1. NiSi [Pnma], randomly placed C atoms on Si sites, 6.2 per 100 lattice sites, or 12% of the Si sites: GGA-PBEsol root mean square deviation (RMSD) of atomic positions from the lattice sites 0.20 Å, largest principal strain against the perfect crystal at equal volume (in any cell, uncertain by up to 2 points) 1.9 %
2. NiAl [Pm-3m], randomly placed Ni atoms on Al sites, 2.8 per 100 lattice sites, or 6% of the Al sites: GGA-PBEsol root mean square deviation (RMSD) of atomic positions from the lattice sites 0.04 Å, largest principal strain against the perfect crystal at equal volume (in any cell, uncertain by up to 2 points) 0.4 %
3. WAl$_5$ [P6$_3$22, #182], antisite mixing between the sublattices, LRO parameter 0.74, ordered = 1, random = 0: GGA-PBEsol root mean square deviation (RMSD) of atomic positions from the lattice sites 0.09 Å, largest principal strain against the perfect crystal at equal volume (in any cell, uncertain by up to 2 points) 1.9 %
4. tungsten disilicide [I4/mmm, #139], random substitution of silicon by tungsten, Si-site fraction 5%, overall site fraction 3.2/100: GGA-PBEsol root mean square deviation (RMSD) of atomic positions from the lattice sites 0.08 Å, largest principal strain against the perfect crystal at equal volume (in any cell, uncertain by up to 2 points) 0.6 %
5. IrAl [Pm-3m], antisite disorder, long-range order parameter 0.75, where 1 is ordered and 0 random: GGA-PBEsol (remark: a cell changed shape, which a film might not allow) root mean square deviation (RMSD) of atomic positions from the lattice sites 0.24 Å, largest principal strain against the perfect crystal at equal volume (in any cell, uncertain by up to 2 points) 6.6 %
6. IrSi [Pnma], randomly placed Ir atoms on Si sites, 3.0 per 100 lattice sites, or 6% of the Si sites: GGA-PBEsol (remark: part may come from the host's own distortion; a cell changed shape, which a film might not allow) root mean square deviation (RMSD) of atomic positions from the lattice sites 0.14 Å, largest principal strain against the perfect crystal at equal volume (in any cell, uncertain by up to 2 points) 4.8 %
7. Ru2Al3 [I4/mmm], randomly placed Ru atoms on Al sites, 3.0 per 100 lattice sites, or 5% of the Al sites: GGA-PBEsol root mean square deviation (RMSD) of atomic positions from the lattice sites 0.05 Å, largest principal strain against the perfect crystal at equal volume (in any cell, uncertain by up to 2 points) 1.3 %
8. tantalum nitride [P$\bar{6}$m2, #187], random substitution of nitrogen by chlorine, N-site fraction 6%, overall site fraction 2.9/100: GGA-PBEsol root mean square deviation (RMSD) of atomic positions from the lattice sites 0.05 Å, largest principal strain against the perfect crystal at equal volume (in any cell, uncertain by up to 2 points) 0.1 %
9. MoSi2 [I4/mmm], randomly placed Si vacancies, 3.2 per 100 lattice sites, or 5% of the Si sites: GGA-PBEsol root mean square deviation (RMSD) of atomic positions from the lattice sites 0.05 Å, largest principal strain against the perfect crystal at equal volume (in any cell, uncertain by up to 2 points) 1.0 %
10. Pd2Si [P-62m], randomly placed Pd vacancies, 3.2 per 100 lattice sites, or 5% of the Pd sites: GGA-PBEsol (remark: part may come from the host's own distortion) root mean square deviation (RMSD) of atomic positions from the lattice sites 0.09 Å, largest principal strain against the perfect crystal at equal volume (in any cell, uncertain by up to 2 points) 2.8 %
11. ditantalum nitride [P$\bar{3}$m1, #164], random substitution of nitrogen by oxygen, N-site fraction 36%, overall site fraction 12.1/100: GGA-PBEsol (remark: a cell changed shape, which a film might not allow) root mean square deviation (RMSD) of atomic positions from the lattice sites 0.21 Å, largest principal strain against the perfect crystal at equal volume (in any cell, uncertain by up to 2 points) 14.3 %
12. aluminum [Fm$\bar{3}$m, #225], random distribution of interstitial boron, 12.0 for every 100 atomic sites of the perfect crystal: GGA-PBEsol root mean square deviation (RMSD) of atomic positions from the lattice sites 0.17 Å, largest principal strain against the perfect crystal at equal volume (in any cell, uncertain by up to 2 points) 1.2 %, mean number of aluminum neighbours around an interstitial 6
13. HfN [Fm-3m], randomly placed Si atoms on Hf sites, 5.8 per 100 lattice sites, or 12% of the Hf sites: GGA-PBEsol root mean square deviation (RMSD) of atomic positions from the lattice sites 0.18 Å, largest principal strain against the perfect crystal at equal volume (in any cell, uncertain by up to 2 points) 0.4 %
14. ruthenium aluminide [Pm$\bar{3}$m, #221], random distribution of interstitial nitrogen, 2.8 for every 100 atomic sites of the perfect crystal: GGA-PBEsol root mean square deviation (RMSD) of atomic positions from the lattice sites 0.09 Å, largest principal strain against the perfect crystal at equal volume (in any cell, uncertain by up to 2 points) 0.9 %, mean number of aluminum neighbours around an interstitial 2, mean number of ruthenium neighbours around an interstitial 4
15. zirconium nitride [Fm$\bar{3}$m, #225], random substitution of zirconium by silicon, Zr-site fraction 24%, overall site fraction 12.0/100: GGA-PBEsol (remark: the lattice partly rebuilt itself on relaxing) root mean square deviation (RMSD) of atomic positions from the lattice sites 0.35 Å, largest principal strain against the perfect crystal at equal volume (in any cell, uncertain by up to 2 points) 0.9 %
16. rhodium aluminide [Pm$\bar{3}$m, #221], random substitution of rhodium by ruthenium, Rh-site fraction 12%, overall site fraction 6.1/100: GGA-PBEsol root mean square deviation (RMSD) of atomic positions from the lattice sites 0.02 Å, largest principal strain against the perfect crystal at equal volume (in any cell, uncertain by up to 2 points) 0.1 %